Crystal, Symmetry, System, Theory, Remark, Result
aqueous species MoF6⁻, -, "doublet state, octahedral geometry", ωB97M-V/SMD//B3LYP-D4 with 12 explicit outer waters, -, total intrinsic atomic orbital charge on the outer waters -0.11 e
"freestanding Hf0.5Zr0.5O2 membrane with (111) faces and 2 cation layers, derived from the monoclinic P21/c polymorph", -, "Hf/Zr in alternate layers, double-sided adsorption, 4 H2O per side, cell area 49 Å²", r²SCAN+rVV10, not checked against measurements; sensitive to the arrangement of H, effective coordination number in cation layer 1 (counted from the face with the higher vacuum level) 6.6; effective coordination number in cation layer 2 (counted from the face with the higher vacuum level) 6.6
amorphous SiO2 with 4.1 OH per nm², -, "reaction [C2H3O2]* + Hf(OtBu)4 → OtBu* + [C2H3O2]Hf(OtBu)3 (Hf(OtBu)4 = tetrakis(tert-butoxo)hafnium) at a full inhibitor layer of acetic acid (bound by AcOH + OH* → C2H3O2* + H2O; 3.4 per nm²), 1.45 nm² cell", optB88-vdW//r²SCAN+rVV10, not checked against measurements; an unconfirmed saddle; one patch of a glass that a learned potential made; the slab has a lower form, transition-state energy (relative to the separated reactants) -0.48 eV; activation barrier (from the adsorbed state) 1.10 eV
ZnInGaO4, "R3m, no. 160", Re-for-Zn substitution, r2SCAN meta-GGA, -, "distance from the Re atom to its nearest neighbour, O (charge +2) 1.89 Å; displacement of the Re atom from the lattice site (charge +2) 0.17 Å"
one Ir adatom on strained Mo(110) (ε_xx = ε_yy = +1.5%), -, -, RPBE, not checked against measurements, hopping diffusion barrier in the easiest direction 0.708 eV
Ir, "Fm-3m, no. 225", "free-standing 1.11 nm thick (111) film, 5 atomic planes, ordered array of 7.8 Cl adatoms per nm² on the upper surface", r2SCAN meta-GGA, not checked against measurements; the adsorbed atoms are so close that they probably repel and overlap, "adsorption energy per Cl atom (against ½ Cl2, negative if bound, without zero-point energy) -1.21 eV"
NbBr5 surface species on a NbSi2(10-12) slab with silicon termination, -, -, detailed balance with unit sticking on r²SCAN+rVV10//rev-vdW-DF2, "the same calculation in rev-vdW-DF2 missed its lab check on binding energies; some starts fell apart, so it may be short-lived", log10 of the desorption rate constant in s⁻¹ (200 °C) -12.7; log10 of the desorption rate constant in s⁻¹ (300 °C) -7.4; log10 of the desorption rate constant in s⁻¹ (400 °C) -3.7
bare tungsten(110), -, "reaction HfCp(NMe2)3 → C11H22HfN3* + H* (by C-H scission; HfCp(NMe2)3 = (cyclopentadienyl)tris(dimethylamido)hafnium), in-plane cell area 1.13 nm²", optB88-vdW//r²SCAN+rVV10, r2SCAN+rVV10 missed its lab check on barriers; crowded by its periodic images, transition-state energy (relative to the separated reactants) -2.52 eV